Calculated properties

| Compound | Space group | System | Theory | Remark | Slope of the formation energy with tensile biaxial strain in the (001) plane (charge -1, Fermi level at the valence band top) [meV/%] | Slope of the formation energy with tensile strain under uniaxial stress along [100] (charge -1, Fermi level at the valence band top) [meV/%] |
|---|---|---|---|---|---|---|
| polar orthorhombic hafnium dioxide | Pca2$_{1}$ | defect pair of a N-for-O substitution and a Ta-for-Hf substitution (N$_{O}$–Ta$_{Hf}$), lowest-energy configuration for each charge state | r2SCAN | the supercell may bias an open shell's anisotropy; not checked against measurements | -14 | 26 |